Calculated properties

Within r2SCAN with HSE06 band edges, V(La) in LHO pyrochlore is found to have a 300 K emission peak width (FWHM) for capture of a CBM electron by the -2 charge state of 0.71 eV.

Within r2SCAN with HSE06 band edges, N on O's site in cubic Sc2O3 in Ia-3 (remark: further charges may be stable) is found to have a 300 K emission peak width (FWHM) for capture of a CBM electron by the 0 charge state of 0.68 eV.